Computed values

With DFT (PBE), we obtain for a free-standing 2D crystal of PtTeS (remark: doubtful: the cell and its end members may not have kept one structure) an energy of mixing from PtTe2 and PtS2 as such sheets of 39.56 meV/atom.